DFT results

r2SCAN+rVV10 with HSE06 band edges gives a Bi atom occupying an Al lattice site in ordered AlSb0.75As0.25 in P-43m (an ordered alloy) (remark: spin-orbit coupling matters here, and is left out; a charge may not be stable) an ε(+/2+) − Ev of 0.15 eV and an Ec − ε(+/2+) of 1.28 eV.